Calculated properties

SnAl₂Ga₂O₈ (C2/m), uniaxial [001] strain of +1%
functional: DFT-PBE
longest Sn bond length in the first coordination shell: 2.094 Å
mean strain normal to the load axis: -0.341 %